First-principles data

| Compound | Method | Interfacial energy [J/m²] |
|---|---|---|
| 6H-SiC(000-1)–PtGe interface | r2SCAN | 1.25 |
| Ru on CdS(10-10) | r2SCAN | 1.34 |